DFT results

* amorphous In-Ga-Zn-O (In:Ga:Zn = 3:1:1), In atom (bonded to 5 O and 1 H; to 5 O without the defect; 2.29 Å from the defect) at interstitial H (charge -1; as H on metal; nearest metals Zn at 1.6 Å, In at 1.9 Å, In at 2.3 Å, Zn at 3.0 Å and Zn at 3.5 Å): DFT-r2SCAN (remark: such values missed their lab check, which had only other elements; a learned potential made the glass; usually not the lowest form at this charge) quadrupole coupling constant C_Q of ¹¹⁵In -183 MHz, quadrupolar asymmetry parameter ηQ 0.49
* non-crystalline In-Zn oxide of metal composition In:Zn = 1:2, Zn atom (bonded to 4 O; 2.77 Å from the defect) at an O vacancy (charge +2; the missing O was bonded to 3 Zn; nearest metals Zn at 2.1 Å, Zn at 2.2 Å, Zn at 2.8 Å, Zn at 2.8 Å and Zn at 3.2 Å): HSE06 on r2SCAN geometries (remark: such values missed their lab check; a learned potential made the glass) ⁶⁷Zn quadrupolar coupling constant C_Q 28.7 MHz
* monoclinic zirconia in P2_1/c, #14, Ge-Nb pair (Ge_Zr–Nb_Zr), charge -2, spin 1/2, about C1 symmetry, nucleus: Zr with 7 O at 2.05 to 2.28 Å, 3.42 Å from the atom with the most spin: r2SCAN on HSE06 geometries (remark: hardly checked against measurements for such a metal; the isotropic part is numerically unsure by about 3 MHz; the isotropic part lacks core polarization; in a test radical the isotropic part was over 25% off the all-electron value) isotropic ⁹¹Zr HFCC -9.93 MHz
* clean Si(100)-p(2×2) (buckled dimers) + 5.1 HBr/nm², recoil ejection of SiH2 from the surface, 1.18 nm² cell, 0 K, one simulation of a 6.18 eV kick along the outward normal to the whole SiH2 unit, which is anchored by 2 Si-Si bonds and whose Si sits 2.05 Å below the top atom: r2SCAN molecular dynamics increase in potential energy at t = 139.02 fs 4.88 eV
* hydrogen loss from adsorbed CH3CH2OH (CH3CH2OH* → CH3CHOH* + H*) on the Rh(111) slab carrying 1.9 preadsorbed C5H4Me groups per nm², A = 1.57 nm²: RPBE//rev-vdW-DF2 (remark: the reactant is unbound in this method, so this means little) intrinsic activation energy of the surface step, from the adsorbed reactant 0.80 eV
* anatase TiO2 in I41/amd, N on O's site, net spin 2 μB at charge +3 and 1 μB at charge +2, in a metastable form at charge +3: DD-r2SCAN (remark: one charge is never the lowest (negative U); one vibration describes it poorly; the host also self-traps holes; such barriers missed their lab check, and real ones can be far lower) classical hole capture barrier at charge +2 from the configuration coordinate diagram 0.00 eV, Marcus barrier height for hole trapping at the defect with charge +2 0.00 eV
* hydroxylated monoclinic HfO2(-111), with 2.3 terminal OH and 2.3 bridging OH per nm², reaction O-H* + O-Ga(OH)2* → (O)2Ga(OH)* + H2O (condensation; following O-H* + GaMe3 → O-GaMe2* + CH4 and then O-GaMe2* + H2O → O-GaMe(OH)* + CH4 and then O-GaMe(OH)* + H2O → O-Ga(OH)2* + CH4; the grafted Ga is bonded to one O and one OH of the surface), 1.31 nm² cell: r2SCAN+rVV10 (remark: not checked against measurements) activation energy barrier (Ea) 1.29 eV, ΔE‡_rev (adsorbed products) 0.30 eV, max(Ej − Ei) over all states i and later states j of the reaction path, including the desorbed state 2.13 eV
* amorphous In2O3, In atom (bonded to 5 O; 3.65 Å from the defect) at two interstitial H from a split H2 (charge 0; as one H on metal and a hydroxyl; the metals nearest to either H are In at 1.7 Å, In at 2.7 Å, In at 2.8 Å, In at 2.9 Å and In at 3.2 Å): HSE06 on r2SCAN geometries (remark: such values missed their lab check, which had only other elements; a learned potential made the glass; includes a lasting rearrangement of the glass) quadrupole coupling constant C_Q of ¹¹⁵In -101 MHz
* amorphous In-Ga-Zn-O (In:Ga:Zn = 2:1:1), O atom (bonded to 3 In and 1 Ga; 2.59 Å from the defect) at an O vacancy holding one H (charge -1; as H on metal; the missing O was bonded to 1 In, 2 Ga and 1 Zn; nearest metals Ga at 1.6 Å, Ga at 1.6 Å, Zn at 2.1 Å, In at 2.1 Å and In at 3.7 Å): DFT-r2SCAN (remark: not checked against measurements; a learned potential made the glass; it may ionize in a larger cell; metals trap two of the electrons, and in HSE06 such forms are almost never as stable as charge +1; without the cell's charged background, about 0.2 eV higher per unit of positive charge; with the core hole its sign may differ) ΔEB(O 1s, initial state) with respect to the pristine-film O average 0.87 eV, O 1s BE shift (initial state only, same atom, defective minus pristine) -0.21 eV
* amorphous InGaZnO4 network, reaction Ga-O + H2O → Ga-OH + H-O of one molecule with one Ga-O bond, at a representative 1.84 Å Ga–O bond, with the attacked Ga coordinated by 4 O, and the leaving O by 2 Ga and 1 Zn at 115° and 122° to that bond: r2SCAN on r2SCAN+rVV10 geometries (remark: barely checked against measurements; a learned potential made the glass; other bonds change too; probably about 0.2 eV too low, to judge by coupled cluster on molecules; the search is unsure in glasses with a metal; includes the molecule's move from another atom, where it may react more easily; the attacked bond doesn't fully break; a higher saddle may lie on the way) ΔE‡ relative to the molecule's lowest minimum beside the bond 1.12 eV
* N dangling bond (back-bonded to two Si atoms) with added F near the Si3N4/Si(001) interface, d_int = 4.4 Å (in a-Si3N4, from interface #1): HISS (remark: one site in one model; the site was built around H, so may be tight; a lower structure may be missing; not checked against measurements) ΔE_pass (molecular F2 reference, EF at Si midgap, negative if exothermic) -0.98 eV, passivation reaction energy ΔEr (products minus reactants, HF source, 1/2 H2 by-product, EF at mid-gap of Si) 2.06 eV
* C interstitial near the 4H-SiC(11-20)/nitrided SiO2 interface, interface 2, site 0.9 Å inside 4H-SiC, bonding (1C, 2Si) at +2 and 4Si at -2: DFT-r2SCAN (remark: one site in one model; the defect moves or rebonds away from this site; not converged with the cell's size; the same calculation in HSE06 missed its lab check) U_eff = E(q+1) + E(q−1) − 2E(q) at q = 0 1.16 eV, U_eff = E(q+1) + E(q−1) − 2E(q) at q = -1 -0.41 eV
* Al-substituted m-phase ZrO2 (P21/c) with an Al cation fraction of 12.5% and a compensating O-vacancy fraction of 3.12%, on a (001) polar-phase template at 0% epitaxial strain, in its own energetically favored orientation, one Zr28Al4O62 quasirandom configuration: r2SCAN+rVV10 effective coordination number of Al 5.4, mean bond length around Al 1.920 Å, effective coordination number of Zr 6.4, mean bond length around Zr 2.128 Å, effective coordination number of O 3.2, mean bond length around O 2.095 Å
* alpha-quartz SiO2 in P3221, C on Si's site next to S on O's site, charge -1, spin 1/2, about C1 symmetry, nucleus: O with 1 C at 1.36 Å and 1 Si at 1.63 Å, 1.36 Å from the atom with the most spin: DFT-HSE06 (remark: a lower, rearranged state exists) ¹⁷O isotropic hyperfine coupling constant -11.7 MHz, anisotropic part b of the ¹⁷O hyperfine interaction (A∥ = a_iso + 2b) -17.6 MHz, nuclear quadrupole coupling constant of ¹⁷O -9.16 MHz, electric field gradient asymmetry parameter 0.40, N↑ − N↓ in the atom's Voronoi cell 0.091 electrons, integrated s spin density inside the atomic PAW sphere 0.002 electrons
* calcium fluoride in Fm-3m, #225, vacancy-assisted diffusion of substitutional Ni on Ca sites, path: the lowest for long-range travel, charge -2: DFT-r2SCAN (remark: not checked against measurements) activation energy for migration 1.58 eV
* cubic Y2O3 in Ia-3, Si on Y's site next to a vacancy of Y, charge -1, spin 1/2, on the Y site with 6 O at a mean 2.28 Å and the Y site with 6 O at a mean 2.28 Å, about C1 symmetry, nucleus: Si with 4 O at 1.65 to 1.69 Å, part of the defect, 3.04 Å from the atom with the most spin: DFT-HSE06 (remark: this charge is never the stable one; the isotropic part lacks core polarization) isotropic hyperfine constant a(²⁹Si) 2.47 MHz, anisotropic HF interaction constant b for ²⁹Si (defined by A∥ = a + 2b) -0.45 MHz
* reaction AlH3(N(CH3)3)* → AlH2(N(CH3)3)* + H* on Al/Ir-terminated IrAl(110) precovered with 9.8 F per nm², A = 1.02 nm²: r2SCAN+rVV10//rev-vdW-DF2 (remark: the same calculation in rev-vdW-DF2 missed its lab check on clean surfaces' barriers; the layer has a lower arrangement that the search missed; the surface itself rearranges; counts from the reactant's rearranged layer; the top may be too high, as its layer is in a higher form than the reactant's; the search may have missed a lower arrangement of the layer; may include a further rebuilding of the surface) transition-state level on the energy profile, with the gas-phase reactant as zero -4.99 eV
* Ru(cyclo[CH2CHCHCHCHCH])* → Ru* + cyclo[CH2CHCHCHCHCH]* on the Ru(10-15) surface bearing 11.8 O per nm², A = 1.35 nm²: harmonic transition-state theory on r2SCAN+rVV10//rev-vdW-DF2 (remark: the same calculation in rev-vdW-DF2 missed its lab check on clean surfaces' barriers; the layer rearranges into a higher form than its reference, and a lower one may exist; the barrier may be too high, as the path starts above the reactants' lowest state; the search may have missed a lower arrangement of the layer; a lower path may have been missed; only an estimate, as no saddle converged) base-10 logarithm of the forward reaction rate constant in s⁻¹ at 200 °C -4.9, base-10 logarithm of the forward reaction rate constant in s⁻¹ at 300 °C -1.8, base-10 logarithm of the forward reaction rate constant in s⁻¹ at 400 °C 0.4
* wurtzite GaN in P63mc, Cd on Ga's site next to S on N's site, in its lowest form at each charge: HSEsol (remark: not checked against measurements) Ω_rel for q = +1 with EF at the valence-band maximum 19.4 Å³, relaxation volume ΔV_rel of the +1 charge state, Fermi energy at the conduction band edge 25.3 Å³, dΔE_f/dε for (001) in-plane biaxial strain (positive in tension), q = +1, εF = 0 at the VBM -359 meV/%, strain derivative of the defect formation energy for uniaxial stress along [100] (tensile strain positive), charge state +1, EF at the VBM, minimum over defect orientations -141 meV/%, max. dE_f/dε over orientations (uniaxial stress ∥ [100], tensile ε > 0, q = +1, EF = E_VBM) -106 meV/%
* aqueous cleavage of the Si-O bond of Si(OH)-O at a corner of the cube Si8O12, whose other corners bear H (a cluster model of SiO2) by acid hydrolysis with H3O⁺, plus 3 explicit H2O, etchant conc. 1 M, proceeding associatively: ωB97M-V/SMD//B3LYP-D4 (remark: this method missed its lab check; probably too high, as the hydronium must stay beside the bond) ΔG‡ component at 25 °C from the electronic energy in vacuum 2.5 kJ mol⁻¹, implicit solvation term in ΔG‡ (25 °C) 37.5 kJ mol⁻¹, zero-point correction to the Gibbs free energy barrier at 25 °C 4.0 kJ mol⁻¹, ΔH‡_thermal (25 °C, excl. ZPE) 0.6 kJ mol⁻¹, entropic contribution (−TΔS‡) to the Gibbs free energy of activation at 25 °C 53.6 kJ mol⁻¹
* amorphous Ga-Zn oxide (Ga:Zn = 1:2), O atom (bonded to 2 Ga and 1 Zn; 3.29 Å from the defect) at an O vacancy (charge 0; the missing O was bonded to 1 Ga and 3 Zn; nearest metals Zn at 1.4 Å, Ga at 1.7 Å, Zn at 2.5 Å, Zn at 2.7 Å and Zn at 2.8 Å): LAK on r2SCAN geometries (remark: such values missed their lab check; a learned potential made the glass) ¹⁷O quadrupolar coupling constant C_Q 4.11 MHz
* metathesis reaction GeH4 + SiCl4 → GeH3Cl + SiHCl3 in the gas phase: transition-state theory with Eckart tunneling on ωB97M-V//ωB97X-D3(BJ) (remark: not checked against measurements) common logarithm of the limiting high-pressure reaction probability per collision at 100 °C -31.9, common logarithm of the limiting high-pressure reaction probability per collision at 200 °C -25.9, common logarithm of the limiting high-pressure reaction probability per collision at 300 °C -22.0, common logarithm of the limiting high-pressure reaction probability per collision at 400 °C -19.2
* (10-10) face of beta-Si3N4 carrying 4.5 NH2 and 4.5 NH groups per square nanometer, etch step (*N)3Si(NH2) + HCl(g) → (*N)3SiCl + NH3(g) (HCl replacing NH2), in-plane cell area of 1.32 nm²: HSE06-D3(BJ)//r2SCAN+rVV10 with a ωB97M-V cluster correction (remark: not checked against measurements; a proton is already shared or passed in the adsorbed state) energy of adsorption before reaction (negative = favourable) -1.47 eV
* non-crystalline Ga-Zn oxide of metal composition Ga:Zn = 2:1, Ga atom (bonded to 5 O; 3.85 Å from the defect) at an O vacancy (charge 0; the missing O was bonded to 3 Ga; nearest metals Ga at 1.3 Å, Ga at 1.8 Å, Ga at 2.9 Å, Zn at 3.4 Å and Ga at 3.5 Å): DFT-r2SCAN (remark: not checked against measurements; a learned potential made the glass; includes a lasting rearrangement of the glass; with the core hole its sign may differ) ΔEB(Ga 1s, initial state) with respect to the pristine-film Ga average -0.46 eV, Ga 1s BE shift (initial state only, same atom, defective minus pristine) -0.10 eV